DFT results

Within LDA (VWN), CoAl2 [Fm-3m] is found to have a density of states within about 0.4 eV of the Fermi level of 0.591 states/eV per atom.
Within PBEsol, nitrogen replacing oxygen in cubic Cu$_{6}$CaO$_{8}$ [No. 225] (1 of 32 replaced) is found to have a density of states within about 0.4 eV of the Fermi level of 0.482 states/eV per atom.